Computed values

Formula & Space group & System & Method & Remark & Result \\
\hline
tetragonal Sr$_2$ZrRuO$_6$ & I4/m & - & WC & - & DOS near E$_F$ (about ±0.4 eV) 0.296 states/eV per atom; spin polarisation in the vicinity of the Fermi level -69.79 %; highest spin moment of any atom 1.369 Bohr magnetons \\
FeB-type TiSi & - & (100) slab, slab thickness = 6.5 Å & PW91 & doubtful: it includes the strain energy of another functional's geometry & E$_{surf}$ 2.4 J/m² \\
TaNbN2 & P-6m2 & (11-20) surface, 7.3 Å film & PBE & - & work function 4.2 eV \\
monoclinic ordered Ge$_{1.5}$Si$_{1.5}$N$_4$ & Pm & C substituting for N (site 1 of 8), C doping level: 6.25% & PBEsol & - & net spin magnetic moment per cell 1 Bohr magnetons; highest spin moment of any atom 0.231 Bohr magnetons \\